MACE-MPA-0 (machine-learned potential) predicts that BaInAu2Zn (I-4m2) has a bulk modulus of 48 GPa.
DFT (PBEsol) predicts that Al2S2Se (I41md) has a bulk modulus of 29 GPa.
DFT (r2SCAN) gives orthorhombic Hf2Nb2CN3 (Pmmm, No. 47) a bulk modulus of 290 GPa.
hybrid DFT (HSE06) gives rhombohedral ordered InP0.25Sb0.75 (R3m, No. 160) a bulk modulus of 48 GPa.
DFT (PBEsol) predicts that hexagonal ScZr5 (P-62m, No. 189) has a bulk modulus of 92 GPa.
DFT (PBEsol) gives HgBiOSe (C2) a bulk modulus of 35 GPa.
vdW-DF2 gives trigonal WSnS2Se2 (P-3m1, No. 164) a bulk modulus of 35 GPa.
Stillinger-Weber (force field) gives orthorhombic ordered CdS0.25Se0.25Te0.5 (Amm2, No. 38) a bulk modulus of 48 GPa.